First-principles data

Compound & Space group & System & Method & Remark & Result \\
\hline
MgBeTe2 & Pmn21 & electrons & HSE06 + spin-orbit coupling & - & absolute Seebeck coefficient S(T = 300 K) at doping level N = 1e+18 cm⁻³ -379 μV K⁻¹; absolute Seebeck coefficient S(T = 300 K) at doping level N = 1e+19 cm⁻³ -193 μV K⁻¹; absolute Seebeck coefficient S(T = 300 K) at doping level N = 1e+20 cm⁻³ -85 μV K⁻¹; absolute Seebeck coefficient S(T = 300 K) at doping level N = 1e+21 cm⁻³ -28 μV K⁻¹ \\
orthorhombic Ge₂ON₂ & No. 36 & electron carriers & r2SCAN + spin-orbit coupling & - & absolute Seebeck coefficient S(T = 300 K) at doping level N = 1e+18 cm⁻³ -348 μV K⁻¹; absolute Seebeck coefficient S(T = 300 K) at doping level N = 1e+19 cm⁻³ -164 μV K⁻¹; absolute Seebeck coefficient S(T = 300 K) at doping level N = 1e+20 cm⁻³ -46 μV K⁻¹ \\
Sc2(CO3)3 & I213 & holes & HSE06 + spin-orbit coupling & The holes are so heavy that they may hop rather than move in bands, which the calculation assumes & absolute Seebeck coefficient S(T = 300 K) at doping level N = 1e+18 cm⁻³ 821 μV K⁻¹; absolute Seebeck coefficient S(T = 300 K) at doping level N = 1e+19 cm⁻³ 623 μV K⁻¹; absolute Seebeck coefficient S(T = 300 K) at doping level N = 1e+20 cm⁻³ 424 μV K⁻¹; absolute Seebeck coefficient S(T = 300 K) at doping level N = 1e+21 cm⁻³ 226 μV K⁻¹ \\
monoclinic LaAl₃O₆ & No. 15 & hole carriers & r2SCAN + spin-orbit coupling & - & absolute Seebeck coefficient S(T = 300 K) at doping level N = 1e+18 cm⁻³ 653 μV K⁻¹; absolute Seebeck coefficient S(T = 300 K) at doping level N = 1e+19 cm⁻³ 456 μV K⁻¹; absolute Seebeck coefficient S(T = 300 K) at doping level N = 1e+20 cm⁻³ 263 μV K⁻¹; absolute Seebeck coefficient S(T = 300 K) at doping level N = 1e+21 cm⁻³ 96 μV K⁻¹ \\
trigonal BaTaVO₆ & No. 143 & hole carriers & HSE06 + spin-orbit coupling & - & absolute Seebeck coefficient S(T = 300 K) at doping level N = 1e+18 cm⁻³ 606 μV K⁻¹; absolute Seebeck coefficient S(T = 300 K) at doping level N = 1e+19 cm⁻³ 410 μV K⁻¹; absolute Seebeck coefficient S(T = 300 K) at doping level N = 1e+20 cm⁻³ 230 μV K⁻¹; absolute Seebeck coefficient S(T = 300 K) at doping level N = 1e+21 cm⁻³ 135 μV K⁻¹ \\
SrCaMgF6 & P-31c & electrons & r2SCAN + spin-orbit coupling & - & absolute Seebeck coefficient S(T = 300 K) at doping level N = 1e+18 cm⁻³ -420 μV K⁻¹; absolute Seebeck coefficient S(T = 300 K) at doping level N = 1e+19 cm⁻³ -227 μV K⁻¹; absolute Seebeck coefficient S(T = 300 K) at doping level N = 1e+20 cm⁻³ -73 μV K⁻¹ \\
hexagonal ScRuP & No. 189 & electron carriers & r2SCAN + spin-orbit coupling & The undoped crystal's own electrons and holes change the coefficient by 10 μV/K or more up to 10²¹ per cm³ at 300 K, up to 10²¹ at 600 K and up to 10²¹ at 900 K, and the second set's often at heavier doping and lower temperature too. Those values, of which some even have their sign reversed, hang on the overlap, and on giving electrons and holes the same relaxation time. r2SCAN can close a real gap. HSE06 gives these bands no gap & absolute Seebeck coefficient S(T = 300 K) at doping level N = 1e+18 cm⁻³ -1 μV K⁻¹; absolute Seebeck coefficient S(T = 300 K) at doping level N = 1e+19 cm⁻³ -1 μV K⁻¹; absolute Seebeck coefficient S(T = 300 K) at doping level N = 1e+20 cm⁻³ -1 μV K⁻¹; absolute Seebeck coefficient S(T = 300 K) at doping level N = 1e+21 cm⁻³ 0 μV K⁻¹ \\
κ-Ga2O3 & Pna21 & electrons & r2SCAN + spin-orbit coupling & - & absolute Seebeck coefficient S(T = 300 K) at doping level N = 1e+18 cm⁻³ -320 μV K⁻¹; absolute Seebeck coefficient S(T = 300 K) at doping level N = 1e+19 cm⁻³ -141 μV K⁻¹; absolute Seebeck coefficient S(T = 300 K) at doping level N = 1e+20 cm⁻³ -38 μV K⁻¹ \\
rhombohedral Bi₂MgSe₄ & No. 166 & hole carriers & HSE06 + spin-orbit coupling & - & absolute Seebeck coefficient S(T = 300 K) at doping level N = 1e+18 cm⁻³ 360 μV K⁻¹; absolute Seebeck coefficient S(T = 300 K) at doping level N = 1e+19 cm⁻³ 180 μV K⁻¹; absolute Seebeck coefficient S(T = 300 K) at doping level N = 1e+20 cm⁻³ 71 μV K⁻¹; absolute Seebeck coefficient S(T = 300 K) at doping level N = 1e+21 cm⁻³ 18 μV K⁻¹ \\
monoclinic BaCu₂F₈ & No. 5 & electron carriers & r2SCAN + spin-orbit coupling & The undoped crystal's own electrons and holes change the coefficient by 10 μV/K or more up to 10¹⁹ per cm³ at 900 K, and the second set's often at heavier doping and lower temperature too. Those values hang on the gap, and on giving electrons and holes the same relaxation time. r2SCAN usually makes a gap too narrow. HSE06 gives these bands a gap of 3.42 eV; The electrons are so heavy that they may hop rather than move in bands, which the calculation assumes & absolute Seebeck coefficient S(T = 300 K) at doping level N = 1e+18 cm⁻³ -796 μV K⁻¹; absolute Seebeck coefficient S(T = 300 K) at doping level N = 1e+19 cm⁻³ -597 μV K⁻¹; absolute Seebeck coefficient S(T = 300 K) at doping level N = 1e+20 cm⁻³ -399 μV K⁻¹; absolute Seebeck coefficient S(T = 300 K) at doping level N = 1e+21 cm⁻³ -202 μV K⁻¹ \\
KIn3Cr2O8(OH)6 & R-3m & holes & HSE06 + spin-orbit coupling & - & absolute Seebeck coefficient S(T = 300 K) at doping level N = 1e+18 cm⁻³ 574 μV K⁻¹; absolute Seebeck coefficient S(T = 300 K) at doping level N = 1e+19 cm⁻³ 377 μV K⁻¹; absolute Seebeck coefficient S(T = 300 K) at doping level N = 1e+20 cm⁻³ 184 μV K⁻¹; absolute Seebeck coefficient S(T = 300 K) at doping level N = 1e+21 cm⁻³ 22 μV K⁻¹ \\
tetragonal Ba₅Au₂O₈ & No. 139 & hole carriers & HSE06 + spin-orbit coupling & - & absolute Seebeck coefficient S(T = 300 K) at doping level N = 1e+18 cm⁻³ 621 μV K⁻¹; absolute Seebeck coefficient S(T = 300 K) at doping level N = 1e+19 cm⁻³ 423 μV K⁻¹; absolute Seebeck coefficient S(T = 300 K) at doping level N = 1e+20 cm⁻³ 233 μV K⁻¹; absolute Seebeck coefficient S(T = 300 K) at doping level N = 1e+21 cm⁻³ 89 μV K⁻¹ \\
orthorhombic SrCaHf₂O₆ & No. 44 & hole carriers & HSE06 + spin-orbit coupling & - & absolute Seebeck coefficient S(T = 300 K) at doping level N = 1e+18 cm⁻³ 627 μV K⁻¹; absolute Seebeck coefficient S(T = 300 K) at doping level N = 1e+19 cm⁻³ 433 μV K⁻¹; absolute Seebeck coefficient S(T = 300 K) at doping level N = 1e+20 cm⁻³ 261 μV K⁻¹; absolute Seebeck coefficient S(T = 300 K) at doping level N = 1e+21 cm⁻³ 128 μV K⁻¹ \\
tetragonal AuInSe₂ & No. 121 & hole carriers & HSE06 + spin-orbit coupling & - & absolute Seebeck coefficient S(T = 300 K) at doping level N = 1e+18 cm⁻³ 593 μV K⁻¹; absolute Seebeck coefficient S(T = 300 K) at doping level N = 1e+19 cm⁻³ 395 μV K⁻¹; absolute Seebeck coefficient S(T = 300 K) at doping level N = 1e+20 cm⁻³ 206 μV K⁻¹; absolute Seebeck coefficient S(T = 300 K) at doping level N = 1e+21 cm⁻³ 72 μV K⁻¹ \\
orthorhombic BaAu₂SiS₄ & No. 23 & hole carriers & r2SCAN + spin-orbit coupling & - & absolute Seebeck coefficient S(T = 300 K) at doping level N = 1e+18 cm⁻³ 426 μV K⁻¹; absolute Seebeck coefficient S(T = 300 K) at doping level N = 1e+19 cm⁻³ 232 μV K⁻¹; absolute Seebeck coefficient S(T = 300 K) at doping level N = 1e+20 cm⁻³ 77 μV K⁻¹ \\
trigonal Ba₃Ga₃TaSi₂O₁₄ & No. 150 & electron carriers & r2SCAN + spin-orbit coupling & - & absolute Seebeck coefficient S(T = 300 K) at doping level N = 1e+18 cm⁻³ -457 μV K⁻¹; absolute Seebeck coefficient S(T = 300 K) at doping level N = 1e+19 cm⁻³ -263 μV K⁻¹; absolute Seebeck coefficient S(T = 300 K) at doping level N = 1e+20 cm⁻³ -106 μV K⁻¹; absolute Seebeck coefficient S(T = 300 K) at doping level N = 1e+21 cm⁻³ -38 μV K⁻¹ \\